First-principles data

* BaMg<sub>2</sub>P<sub>2</sub> in No. 164: r²SCAN+rVV10 crystal density 3.31 g/cc, energy above the convex hull of competing phases -120 meV atom⁻¹, cohesive energy 3.72 eV/atom
* Zn4CsAs3 (001) in P4/mmm: the study of adsorption in HSE06 (starting from r²SCAN's structures) HSE06 adsorption energy of CO -0.09 eV
* SrLaZnRuO<sub>6</sub> in No. 7: DFT-r2SCAN rigidity modulus 62 GPa, E 164 GPa
* Y<sub>3</sub>Ni<sub>7</sub>Ge<sub>4</sub> in No. 71: DFT-r2SCAN rigidity modulus 67 GPa, E 171 GPa